r2SCAN+rVV10 gives Zr3HfSe2Te6 (P2/m) a crystallographic density Dx of 6.352 g/cm3, an average nearest-neighbor distance of 2.802 angstrom, a lattice parameter a of 9.492 angstrom, a b-axis lattice constant of 3.940 angstrom, a unit cell dimension c of 9.616 angstrom and a β angle of the conventional unit cell of 91.03 °. PBEsol+DMFT gives PdPt (Pmmn, orthorhombic) a maximum dynamically screened moment of a d shell in the paramagnetic state of 0.082 μB, a max. d-shell μ_inst of 0.757 μB and a QP mass enhancement of 1.059.